Computed values

Calculations on zircon-type YbPO4 with HSE yield an optical permittivity ε_opt of 3.09, a real part of the refractive index of 1.76, a double refraction of 0.090, a reflectivity below the band gap of 0.075 and an optical polarizability of 6.81 Å³ per formula unit. In experiments on YbPO4 (I41/amd), the refractive index is 1.853 (at 589 nm, along c).